Computed values

Task: estimate the r2SCAN+rVV10 with HSE06 band edges result for the Mg(10-11)/MgO(100) interface, lattice match 2 (remark: this method failed a lab check: a barrier's change between two metals on one substrate).
Answer: n-type SBH 2.25 eV and p-type SBH 4.45 eV

Q: What does r2SCAN+rVV10 with HSE06 band edges give for the Pt(111)/PbTi3O7(001) interface (remark: this method failed a lab check: a barrier's change between two metals on one substrate)?
A: The n-type SBH is 1.52 eV and the p-type SBH is 1.76 eV.

Task: estimate the r2SCAN+rVV10 with HSE06 band edges result for the Ru(10-10)/BaWO4(001) interface, lattice match 2 (remark: this method failed a lab check: a barrier's change between two metals on one substrate).
Answer: n-type SBH 1.92 eV and p-type SBH 4.30 eV

Task: estimate the r2SCAN+rVV10 with HSE06 band edges result for the Ti(0001)/ZnSiN2(010) interface, lattice match 2 (remark: this method failed a lab check: a barrier's change between two metals on one substrate).
Answer: n-type SBH 1.71 eV and p-type SBH 3.17 eV

Q: What does r2SCAN+rVV10 with HSE06 band edges give for the Ru5Si3(010)/InF3(01-12) interface, lattice match 2 (remark: this method failed a lab check: a barrier's change between two metals on one substrate)?
A: The n-type SBH is 0.910 eV and the p-type SBH is 5.53 eV.

Task: estimate the r2SCAN+rVV10 with HSE06 band edges result for the MnAs(10-10)/CaS(100) interface (remark: this method failed a lab check: a barrier's change between two metals on one substrate).
Answer: n-type SBH 2.11 eV and p-type SBH 1.28 eV

Q: What does r2SCAN with HSE06 band edges give for a Zr5Si3/GaAs(110) stack (remark: this method failed a lab check: a barrier's change between two contacts on one III–V crystal; this method failed a lab check: a barrier's change between two nitrides or other such compounds on Si or Ge)?
A: The n-type SBH is 0.423 eV and the p-type SBH is 0.802 eV.

Q: What does r2SCAN+rVV10 with HSE06 band edges give for the Cr5B3(101)/Na2PtO2(010) interface (remark: this method failed a lab check: a barrier's change between two metals on one substrate)?
A: The n-type SBH is 1.73 eV and the p-type SBH is 1.46 eV.

Task: estimate the r2SCAN+rVV10 with HSE06 band edges result for the TaO2(110)/AlN(11-20) interface (remark: this method failed a lab check: a barrier's change between two metals on one substrate).
Answer: n-type SBH 2.25 eV and p-type SBH 3.40 eV

Task: estimate the r2SCAN+rVV10 with HSE06 band edges result for the TiAl(110)/InSe(0001) (P-6m2) interface (remark: this method failed a lab check: a barrier's change between two metals on one substrate).
Answer: n-type SBH 0.434 eV and p-type SBH 0.668 eV

Task: estimate the r2SCAN+rVV10 with HSE06 band edges result for the Sr(10-10)/SrS(100) interface (remark: this method failed a lab check: a barrier's change between two metals on one substrate).
Answer: n-type SBH 0.167 eV and p-type SBH 3.25 eV

Task: estimate the r2SCAN+rVV10 with HSE06 band edges result for the TiN(100)/YAlO3(001) interface (remark: this method failed a lab check: a barrier's change between two metals on one substrate).
Answer: n-type SBH 2.75 eV and p-type SBH 4.61 eV

Task: estimate the r2SCAN+rVV10 with HSE06 band edges result for the Mo2N(001)/hexagonal MoTe2(0001) interface (remark: this method failed a lab check: a barrier's change between two metals on one substrate).
Answer: n-type SBH 0.258 eV and p-type SBH 0.951 eV

Task: estimate the r2SCAN+rVV10 with HSE06 band edges result for the MoC(11-20)/SnO2(101) interface, lattice match 2 (remark: this method failed a lab check: a barrier's change between two metals on one substrate).
Answer: n-type SBH -0.206 eV and p-type SBH 3.06 eV

Task: estimate the r2SCAN+rVV10 with HSE06 band edges result for Pnma HfSi(210) on F-43m BP(100) (remark: this method failed a lab check: a barrier's change between two metals on one substrate).
Answer: n-type SBH 1.15 eV and p-type SBH 0.796 eV

Task: estimate the r2SCAN+rVV10 with HSE06 band edges result for a Sc(0001) coating on K-terminated KMgF3(001) (cubic perovskite type).
Answer: n-type SBH 2.34 eV

Q: What does r2SCAN+rVV10 with HSE06 band edges give for the Ag(100)/Mg3Sb2(10-11) interface (remark: this method failed a lab check: a barrier's change between two metals on one substrate)?
A: The n-type SBH is 0.0933 eV and the p-type SBH is 0.424 eV.

Q: What does r2SCAN+rVV10 with HSE06 band edges give for the Nb5Se4(100)/AlGaN2(010) [wurtzite (10-10)] interface (remark: this method failed a lab check: a barrier's change between two metals on one substrate)?
A: The n-type SBH is 1.83 eV and the p-type SBH is 2.55 eV.

Task: estimate the r2SCAN+rVV10 with HSE06 band edges result for the NdPt2(100)/CaS(100) interface (remark: this method failed a lab check: a barrier's change between two metals on one substrate; 4f levels left out).
Answer: n-type SBH 0.928 eV and p-type SBH 2.47 eV

Q: What does r2SCAN+rVV10 with HSE06 band edges give for the Ir(100)/MgO(100) interface (remark: this method failed a lab check: a barrier's change between two metals on one substrate)?
A: The n-type SBH is 3.97 eV and the p-type SBH is 2.72 eV.

Task: estimate the r2SCAN with HSE06 band edges result for Pt2Ge on AlGaSb2(001) (remark: this method failed a lab check: a barrier's change between two contacts on one III–V crystal; this method failed a lab check: a barrier's change between two nitrides or other such compounds on Si or Ge).
Answer: n-type SBH 0.535 eV and p-type SBH 0.313 eV

Task: estimate the r2SCAN+rVV10 with HSE06 band edges result for the A15 W(100)/BaH2(100) interface (remark: this method failed a lab check: a barrier's change between two metals on one substrate).
Answer: n-type SBH 1.50 eV and p-type SBH 2.38 eV

Task: estimate the r2SCAN+rVV10 with HSE06 band edges result for Pm-3m TiIr3(100) on F-43m ZnS(100), fit 2 (remark: this method failed a lab check: a barrier's change between two metals on one substrate).
Answer: n-type SBH 1.84 eV and p-type SBH 1.56 eV

Task: estimate the r2SCAN+rVV10 with HSE06 band edges result for the CuTe(001)/AlN(10-10) interface (remark: this method failed a lab check: a barrier's change between two metals on one substrate).
Answer: n-type SBH 3.89 eV and p-type SBH 1.75 eV

Q: What does r2SCAN+rVV10 with HSE06 band edges give for Fm-3m Cu(110) on P63/mmc Mg3BN3(10-12) (remark: this method failed a lab check: a barrier's change between two metals on one substrate)?
A: The n-type SBH is 0.846 eV and the p-type SBH is 1.73 eV.

Task: estimate the r2SCAN+rVV10 with HSE06 band edges result for the PtCoO2(0001)/Mg2V2O7(010) interface (remark: this method failed a lab check: a barrier's change between two metals on one substrate).
Answer: n-type SBH 0.848 eV and p-type SBH 3.37 eV

Task: estimate the r2SCAN+rVV10 with HSE06 band edges result for the LaNi2(110)/Sr2SnS4(100) interface (remark: this method failed a lab check: a barrier's change between two metals on one substrate).
Answer: n-type SBH 0.583 eV and p-type SBH 3.00 eV

Task: estimate the r2SCAN+rVV10 with HSE06 band edges result for Pm-3m BaNbO3(100) on Pm-3m ScF3(100) (remark: this method failed a lab check: a barrier's change between two metals on one substrate).
Answer: n-type SBH 0.936 eV and p-type SBH 7.86 eV

Task: estimate the r2SCAN+rVV10 with HSE06 band edges result for monolayer TiS3 on Y(10-10) (remark: the sheet didn't stay whole; this method failed a lab check: a barrier's change between two contacts, against spectra).
Answer: n-type SBH -0.210 eV and p-type SBH 1.32 eV

Q: What does r2SCAN with HSE06 band edges give for a Re/Cd2SeTe(110) stack (remark: this method failed a lab check: a barrier's change between two contacts on one III–V crystal; this method failed a lab check: a barrier's change between two nitrides or other such compounds on Si or Ge)?
A: The n-type SBH is -0.370 eV and the p-type SBH is 1.47 eV.

Q: What does r2SCAN+rVV10 with HSE06 band edges give for a TiAl(101) coating on ZrO2(001) (tetragonal zirconia structure)?
A: The n-type SBH is 0.914 eV.

Q: What does r2SCAN+rVV10 with HSE06 band edges give for the YGe(001)/MgO(100) interface (remark: this method failed a lab check: a barrier's change between two metals on one substrate)?
A: The n-type SBH is 2.41 eV and the p-type SBH is 4.29 eV.